{"formula": "wurtzite-stannite Li2CdGeS4", "xc": "DFT (r2SCAN)", "compression modulus [GPa]": 42}
{"formula": "Sr2ThO4", "sg": "Pbam", "xc": "DFT-PBEsol", "compression modulus [GPa]": 100}
{"formula": "LaSiBO5", "sg": "P31", "xc": "DFT (r2SCAN)", "compression modulus [GPa]": 149}
{"formula": "Sr2Ag3In", "sg": "Cm", "xc": "DFT (r2SCAN)", "compression modulus [GPa]": 44}
{"formula": "Fe2Co5Ni5", "sg": "P4/mmm", "xc": "DFT (r2SCAN)", "compression modulus [GPa]": 209}
{"formula": "ScHf3N", "sg": "Pm-3m", "xc": "DFT (r2SCAN)", "compression modulus [GPa]": 137}
{"formula": "Nb4CoSi", "sg": "P4/mcc", "xc": "DFT-PBEsol", "compression modulus [GPa]": 205}
{"formula": "Fe3Co3Ga2", "sg": "Pmmm", "xc": "DFT (r2SCAN)", "compression modulus [GPa]": 174}